Computed values

gallium zinc oxide (amorphous, 1 Ga per 5 Zn), O atom (bonded to 4 Zn; 3.70 Å from the defect) at an O vacancy holding one H (charge +1; as H on metal; the missing O was bonded to 1 Ga and 2 Zn; nearest metals Zn at 1.7 Å, Zn at 1.8 Å, Ga at 2.9 Å, Zn at 3.0 Å and Zn at 3.5 Å) / LAK on r2SCAN geometries (remark: such values missed their lab check; a learned potential made the glass) / NQCC C_Q for ¹⁷O: 2.35 MHz
indium zinc oxide (amorphous, 1 In per 2 Zn), O atom (bonded to 3 In and 1 Zn at 1.99 to 2.27 Å), pristine structure from quench run 6 / LAK on r2SCAN geometries (remark: such values missed their lab check; a learned potential made the glass) / NQCC C_Q for ¹⁷O: -1.77 MHz
gallium zinc oxide (amorphous, 1 Ga per 1 Zn), O atom (bonded to 1 Ga and 2 Zn; to 2 Ga and 2 Zn without the defect; 1.90 Å from the defect) at an O vacancy (charge +2; the missing O was bonded to 2 Ga and 1 Zn; nearest metals Ga at 1.9 Å, Zn at 2.0 Å, Ga at 2.7 Å, Ga at 3.3 Å and Zn at 3.4 Å) / r2SCAN meta-GGA (remark: such values missed their lab check; a learned potential made the glass) / NQCC C_Q for ¹⁷O: 2.74 MHz / EFG tensor asymmetry: 0.86
gallium zinc oxide (amorphous, 5 Ga per 1 Zn), O atom (bonded to 3 Ga; 3.53 Å from the defect) at an O vacancy (charge 0; the missing O was bonded to 2 Ga and 1 Zn; nearest metals Zn at 1.6 Å, Ga at 1.7 Å, Ga at 1.7 Å, Ga at 3.2 Å and Ga at 3.7 Å) / LAK on r2SCAN geometries (remark: such values missed their lab check; a learned potential made the glass) / NQCC C_Q for ¹⁷O: 4.67 MHz
indium gallium oxide (amorphous, 1 In per 5 Ga), O atom (bonded to 1 In and 2 Ga; 3.32 Å from the defect) at an O vacancy (charge 0; the missing O was bonded to 2 In and 2 Ga; nearest metals Ga at 1.0 Å, Ga at 2.2 Å, In at 2.2 Å, In at 2.8 Å and Ga at 3.2 Å) / HSE06 on r2SCAN geometries (remark: such values missed their lab check; a learned potential made the glass; the sign means little, as η is near 1) / NQCC C_Q for ¹⁷O: -3.95 MHz
amorphous In-Ga oxide (In:Ga = 1:1), O atom (bonded to 2 In and 1 Ga; 3.80 Å from the defect) at an O vacancy holding one H (charge +1; as H on metal; the missing O was bonded to 3 Ga; nearest metals Ga at 1.7 Å, Ga at 2.0 Å, Ga at 2.3 Å, Ga at 3.3 Å and In at 3.5 Å) / r2SCAN meta-GGA (remark: such values missed their lab check; a learned potential made the glass) / NQCC C_Q for ¹⁷O: 4.96 MHz / EFG tensor asymmetry: 0.64
amorphous indium gallium zinc oxide with an atomic ratio of In:Ga:Zn = 2:1:1, O atom (bonded to 1 In, 1 Ga and 1 Zn; 3.35 Å from the defect) at interstitial H (charge +1; as a hydroxyl; nearest metals Ga at 2.4 Å, Ga at 2.6 Å, Ga at 2.8 Å, In at 3.1 Å and Zn at 3.1 Å) / LAK on r2SCAN geometries (remark: such values missed their lab check; a learned potential made the glass) / NQCC C_Q for ¹⁷O: 3.85 MHz
amorphous indium gallium zinc oxide with an atomic ratio of In:Ga:Zn = 2:3:1, O atom (of a hydroxyl; neighbours Ga at 1.89 Å (which has 4 O), Ga at 1.92 Å (5 O); H at 0.972 Å; 0.97 Å from the defect) at interstitial H (charge -1; as a hydroxyl; nearest metals Ga at 2.6 Å, Ga at 2.6 Å, Ga at 2.8 Å, Ga at 3.4 Å and Zn at 3.4 Å) / r2SCAN meta-GGA (remark: such values missed their lab check; a learned potential made the glass; it may ionize in a larger cell; metals trap two of the electrons, and in HSE06 such forms are almost never as stable as charge +1) / NQCC C_Q for ¹⁷O: 8.14 MHz / EFG tensor asymmetry: 0.52
amorphous indium gallium zinc oxide with an atomic ratio of In:Ga:Zn = 5:1:6, O atom (bonded to 1 In and 3 Zn; 3.12 Å from the defect) at interstitial H (charge -1; as a hydroxyl; nearest metals Zn at 2.2 Å, Zn at 2.4 Å, In at 2.5 Å, Zn at 2.7 Å and In at 2.7 Å) / LAK on r2SCAN geometries (remark: such values missed their lab check; a learned potential made the glass; it may ionize in a larger cell; metals trap two of the electrons, and in HSE06 such forms are almost never as stable as charge +1) / NQCC C_Q for ¹⁷O: 1.07 MHz
indium zinc oxide (amorphous, 5 In per 1 Zn), O atom (bonded to 4 In; 2.88 Å from the defect) at interstitial H (charge -1; as H on metal; nearest metals In at 1.7 Å, In at 1.8 Å, In at 2.7 Å, Zn at 3.4 Å and Zn at 3.6 Å) / LAK on r2SCAN geometries (remark: such values missed their lab check; a learned potential made the glass; usually not the lowest form at this charge) / NQCC C_Q for ¹⁷O: 1.83 MHz
am-Ga$_{2}$O$_{3}$, O atom (bonded to 3 Ga; 2.88 Å from the defect) at interstitial H (charge +1; as a hydroxyl; nearest metals Ga at 2.3 Å, Ga at 2.4 Å, Ga at 2.7 Å, Ga at 2.7 Å and Ga at 3.0 Å) / LAK on r2SCAN geometries (remark: such values missed their lab check; a learned potential made the glass) / NQCC C_Q for ¹⁷O: 4.89 MHz
amorphous indium gallium zinc oxide with an atomic ratio of In:Ga:Zn = 3:2:1, O atom (bonded to 2 In and 2 Ga; 2.54 Å from the defect) at an O vacancy (charge 0; the missing O was bonded to 3 In and 1 Ga; nearest metals In at 1.9 Å, In at 2.1 Å, In at 2.4 Å, Ga at 2.4 Å and Ga at 3.7 Å) / HSE06 on r2SCAN geometries (remark: such values missed their lab check; a learned potential made the glass; it may ionize in a larger cell) / NQCC C_Q for ¹⁷O: -3.53 MHz